First-principles data

Compound  experiment  Functional  Lattice constant a [Å]  Lattice constant c [Å]
MAX-phase Ti$_{2}$CGe  a = 3.079, c = 12.93 Å (H-phase, X-ray diffraction)  r2SCAN meta-GGA  3.087  12.91